Computed values

Compound & Space group & Case & Functional & Remark & Result \\
\hline
Pd3Se & Cmcm & (100) surface, 3.8 Å film & DFT (PBEsol) & - & E$_{surf}$ 1.6 J m⁻² \\
Mg3Ir2CuIn3 & P-62m & Li substituting for Mg, 1 in 9 & DFT (PBEsol) & - & density of states N(E) averaged over approximately E$_{F}$ ± 0.4 eV 0.396 states/eV per atom \\
FePO$_{4}$ & C222$_{1}$ & Al-for-Fe substitution, 1 of 4 replaced & DFT-LDA & not the ground state & total spin moment per cell 15 μ_B; highest spin magnetic moment among all atomic sites 4.073 μ_B \\
SrCa$_{2}$Au & P4/mmm & neutral Sr vacancy, 32-atom cell, μ$_{i}$ = μ$_{i}$(pure element) & DFT (PBEsol) & - & formation energy E$_{f}$ 0.5 eV \\
V$_{3}$Cr$_{2}$ & I4/mmm & (001) surface plane, 21.8-Å-thick slab & DFT (PBEsol) & - & density of states N(E) averaged over approximately E$_{F}$ ± 0.2 eV 1.069 states/eV per atom \\
LiSrCuF$_{6}$ & P312 & - & HSE06 hybrid DFT & - & theoretical largest eigenvalue gap in the neighborhood of the Fermi level 4.733 eV; theoretical gap between the highest occupied and lowest unoccupied levels 4.181 eV; highest spin magnetic moment among all atomic sites 1.313 μ_B \\
WRhNi6 & I4/mmm & - & SevenNet-l3i5 (machine-learned potential) & - & mean atomic volume 12 Å³ per atom \\
RuPt & R-3m & - & r2SCAN meta-GGA & - & density of states N(E) averaged over approximately E$_{F}$ ± 0.2 eV 1.349 states/eV per atom; Fermi-surface average of v$_{F}$ 4.486 10⁵ m/s \\
Heusler MnCo$_{2}$Si & - & As-for-Mn substitution, 1 of 8 replaced & AM05 & doubtful: it includes the strain energy of another functional's geometry & substitution energy 1.1 eV \\
Cu$_{8}$P & I4/mmm & - & HSE06 hybrid DFT & - & theoretical energy band gap 0.0 eV \\
Ta$_{2}$Pt$_{4}$Ni$_{3}$ & - & (001) thin film, approximately 8 Å thick, indexed in the unit cell of the ordered structure & DFT (PBEsol) & - & lattice constant a 3.825 angstrom; b 8.664 angstrom; mean nearest-neighbor separation 2.571 angstrom; vertical distance between the top and bottom atoms 6.435 angstrom \\
Pd$_{5}$Ag$_{3}$ & Amm2 & - & r2SCAN meta-GGA & - & mean atomic volume 16 Å³ per atom \\
Ba$_{4}$CaF$_{10}$ & I4/m & (100) surface plane, 9.5-Å-thick slab & DFT-LDA & - & ionization energy 5.1 eV \\
Ba2MgZnGe2 & C2/m & - & EV93 & - & density of states N(E) averaged over approximately E$_{F}$ ± 0.4 eV 0.280 states/eV per atom \\
Zr2AgAl & P4/mmm & Tl substituting for Al, 1 in 8 & r2SCAN+SOC & - & density of states N(E) averaged over approximately E$_{F}$ ± 0.4 eV 0.734 states/eV per atom \\
B$_{3}$P$_{2}$As & P3m1 & neutral P vacancy (site 1 of 2), calculated in a cell of 24 atoms & PBEsol+D3(BJ) & doubtful: the cell, or its vacuum, may be too small for this result & total spin moment per cell 1 μ_B; highest spin magnetic moment among all atomic sites 0.271 μ_B \\
H-type La$_{2}$Si$_{2}$O$_{7}$ & P-1 & neutral La vacancy (site 2 of 4), calculated in a cell of 44 atoms & r2SCAN meta-GGA & - & total spin moment per cell 3 μ_B; highest spin magnetic moment among all atomic sites 0.570 μ_B \\
SrCu$_{2}$Al$_{3}$ & Cmcm & neutral antisite Cu on the Al sublattice (8-fold site), calculated in a cell of 24 atoms & r2SCAN meta-GGA & - & mean radial shift ⟨Δr⟩ of the defect's first neighbours (negative if inward) -0.035 angstrom; largest displacement of a host atom 0.103 angstrom \\
AgAlSnSe$_{4}$ & Imma & Br-for-Se substitution (next to 1 Ag, 2 Al and 1 Sn), 1 of 16 replaced & HSE06 hybrid DFT & doubtful: it includes the strain energy of another functional's geometry & substitution energy -0.1 eV \\
BiSF & Pnma & neutral H interstitial, 24-atom cell, from the pure elements & r2SCAN+D3(BJ)-ATM & - & formation energy E$_{f}$ 1.6 eV \\
Pt$_{7}$Ag$_{4}$ & C2/m & - & SG4 & - & density of states N(E) averaged over approximately E$_{F}$ ± 0.4 eV 0.782 states/eV per atom \\
HfS$_{2}$ & R-3m & atomically thin sheet, N = 3 layers & HSE06+D3 & - & energy of cleavage 0.2 J m⁻² \\
AgIn$_{5}$ & P4/mmm & - & DFT (PBEsol) & - & density of states N(E) averaged over approximately E$_{F}$ ± 0.4 eV 0.432 states/eV per atom \\
ScPd$_{2}$In$_{2}$ & P-3m1 & (0001) surface plane, 10.9-Å-thick slab & HSE06 hybrid DFT & - & vacuum work function 4.0 eV \\